* amorphous InGaZnO4 of low density (5.24 g/cm³), Zn atom (bonded to 4 O; 3.59 Å from the defect) at an O vacancy holding one H (charge +1; as H on metal; the missing O was bonded to 2 Ga and 1 Zn; nearest metals Ga at 1.8 Å, Zn at 2.0 Å, Ga at 2.7 Å, Zn at 3.1 Å and Zn at 3.6 Å): LAK on r²SCAN geometries (remark: such values missed their lab check; a learned potential made the glass) ⁶⁷Zn quadrupolar coupling constant C_Q -16.6 MHz